First-principles data

crystal  symmetry  case  method  remark  result
Ge  -  point defect Co(Ge), N↑ − N↓ equivalent to 2 μB at q = -1 and 3 μB at q = -2  HISS  this level is far from its measurements; from an extrapolated curve; such barriers missed their lab check, and real ones can be far lower  height of the crossing point above the initial-state minimum in the configuration coordinate diagram, hole capture at q = -2 0.72 eV
β-Si3N4  P63/m  Se on N's site, on the N site with 3 Si neighbours at a mean 1.73 Å, net spin 1 μB at charge 0 and 0 μB at charge -1  r2SCAN meta-GGA  one charge is never the lowest (negative U); such barriers missed their lab check, and real ones can be far lower  classical e⁻ capture barrier (CCD curve crossing, q_initial = 0) 0.09 eV; Marcus barrier for electron capture in charge state 0 0.10 eV; Marcus barrier for hole capture in charge state -1 0.61 eV
GaN  -  point defect Co(Ga), N↑ − N↓ equivalent to 4 μB at q = 0 and 3 μB at q = -1  r2SCAN meta-GGA  such barriers missed their lab check, and real ones can be far lower  classical e⁻ capture barrier (CCD curve crossing, q_initial = 0) 0.30 eV; Marcus barrier for electron capture in charge state 0 0.28 eV; height of the crossing point above the initial-state minimum in the configuration coordinate diagram, hole capture at q = -1 0.44 eV; Marcus barrier for hole capture in charge state -1 0.42 eV
baddeleyite-type HfO₂  -  Sr(Hf)-Hᵢ complex, N↑ − N↓ equivalent to 1 μB at q = -2 and 0 μB at q = -3  HSE06 hybrid DFT  one charge is never the lowest (negative U); the pair isn't bound at some charges; one vibration describes it poorly; such barriers missed their lab check, and real ones can be far lower  classical e⁻ capture barrier (CCD curve crossing, q_initial = -2) 0.06 eV; Marcus barrier for electron capture in charge state -2 0.12 eV
quartz (SiO₂)  #154  Hᵢ-Oᵢ complex, μ_tot(q = +1) = 0 μB, μ_tot(q = 0) = 1 μB, q = 0 in a metastable atomic configuration  HSE06 hybrid DFT  a lower electronic state was found; the carrier changes its orbital on the way; one vibration describes it poorly; from an extrapolated curve; such barriers missed their lab check, and real ones can be far lower  classical e⁻ capture barrier (CCD curve crossing, q_initial = +1) 0.00 eV
4H-SiC  -  point defect Cᵢ, μ_tot(q = 0) = 2 μB, μ_tot(q = -1) = 1 μB, q = 0 in a metastable atomic configuration  HSE06 hybrid DFT  from an extrapolated curve; such barriers missed their lab check, and real ones can be far lower  height of the crossing point above the initial-state minimum in the configuration coordinate diagram, hole capture at q = -1 1.67 eV
diamond cubic Si  Fd-3m  Ga on Si's site next to interstitial C, net spin 0 μB at charge +1 and 1 μB at charge 0, in a metastable form at charge 0  HISS  it has rearranged away from the named sites; one vibration describes it poorly; from an extrapolated curve; such barriers missed their lab check, and real ones can be far lower  classical e⁻ capture barrier (CCD curve crossing, q_initial = +1) 0.02 eV; Marcus barrier for electron capture in charge state +1 0.02 eV
monoclinic ZrO₂  #14  point defect W(Zr), N↑ − N↓ equivalent to 1 μB at q = +1 and 2 μB at q = 0  HSE06 hybrid DFT  such barriers missed their lab check, and real ones can be far lower  classical e⁻ capture barrier (CCD curve crossing, q_initial = +1) 0.17 eV; Marcus barrier for electron capture in charge state +1 0.16 eV
InGaZnO₄  #10  point defect Fᵢ, ordered-cation model, N↑ − N↓ equivalent to 2 μB at q = +1 and 1 μB at q = 0, q = 0 not in its lowest-energy configuration but a metastable one  DD-r2SCAN  the same atoms are lower as another defect; from an extrapolated curve; such barriers missed their lab check, and real ones can be far lower  classical e⁻ capture barrier (CCD curve crossing, q_initial = +1) 0.61 eV; Marcus barrier for electron capture in charge state +1 0.51 eV; height of the crossing point above the initial-state minimum in the configuration coordinate diagram, hole capture at q = 0 0.01 eV; Marcus barrier for hole capture in charge state 0 0.02 eV
cubic diamond (C)  -  point defect Ni(C), N↑ − N↓ equivalent to 1 μB at q = +1 and 2 μB at q = 0  HSE06 hybrid DFT  the spin is unsure; the carrier changes its orbital on the way; from an extrapolated curve; such barriers missed their lab check, and real ones can be far lower  height of the crossing point above the initial-state minimum in the configuration coordinate diagram, hole capture at q = 0 1.87 eV
monoclinic Ga₂O₃  -  point defect Te(O), O site surrounded by 3 Ga atoms averaging 1.91 Å away, m_tot(q = +6) = 0 μB, m_tot(q = +5) = 1 μB, q = +6 not in its ground-state configuration  HSE06 hybrid DFT  it has rearranged away from the named sites; the same atoms are lower as another defect; one charge is never the lowest (negative U); an unsure charge correction; from an extrapolated curve; such barriers missed their lab check, and real ones can be far lower  classical e⁻ capture barrier (CCD curve crossing, q_initial = +6) 0.36 eV
ordered Hf₀.₅Zr₀.₅O₂  #7  point defect Mg(Hf), N↑ − N↓ equivalent to 0 μB at q = 0 and 1 μB at q = -1  HISS  the same atoms are lower as another defect; one charge is never the lowest (negative U); one vibration describes it poorly; from an extrapolated curve; such barriers missed their lab check, and real ones can be far lower  classical e⁻ capture barrier (CCD curve crossing, q_initial = 0) 0.04 eV; Marcus barrier for electron capture in charge state 0 0.00 eV
AlN  -  point defect C(N), N↑ − N↓ equivalent to 1 μB at q = 0 and 0 μB at q = -1  HSE06 hybrid DFT  this level is far from its measurements; from an extrapolated curve; such barriers missed their lab check, and real ones can be far lower  height of the crossing point above the initial-state minimum in the configuration coordinate diagram, hole capture at q = -1 0.34 eV
Si2N2O  Cmc21  interstitial H, net spin 0 μB at charge +1 and 1 μB at charge 0  DD-r2SCAN  a lower electronic state was found; one charge is never the lowest (negative U); the carrier changes its orbital on the way; one vibration describes it poorly; such barriers missed their lab check, and real ones can be far lower  height of the crossing point above the initial-state minimum in the configuration coordinate diagram, hole capture at q = 0 0.01 eV